crystal, symmetry, theory, remark, heat of formation [eV/atom], experiment
c-HfO2, -, DFT-PBEsol, -, -3.62, "HfO2 (monoclinic, P21/c): formation enthalpy = -1144.7 kJ/mol (298 K)"
La4RuNi3, Pmm2, DFT-HSE06, doubtful: it relaxed to a cell whose proportions differ from the given one's by over 8%, -0.29, -
Ce2STeH2, P-3m1, DFT (LDA), -, -1.35, -
WMo3S2Te6, Imm2, MS2, doubtful: it includes the strain energy of another functional's geometry, -0.38, -